Computed values

formula, symmetry, system, functional, remark, result
1T-TaS₂, -, "zirconium-on-tantalum substitution (Zr_{Ta}), with 25% zirconium", rVV10, -, density of states within about 0.4 eV of the Fermi level 0.468 states/eV per atom
CaY2Rh9, C2/m, "neutral Rh vacancy (site 1 of 3), 36-atom cell, from the pure elements", PET-OMat-S (machine-learned potential), -, defect formation energy 1.96 eV
CaLaAuSn, F4̄3m, "neutral gold on the lanthanum site (Au_{La}), 32-atom host supercell, chemical potentials taken from the elemental phases", r²SCAN+SOC, doubtful, defect formation energy 2.19 eV
TiCu₃, P6₃/mmc, -, r²SCAN+rVV10, -, density of states within about 0.4 eV of the Fermi level 0.872 states/eV per atom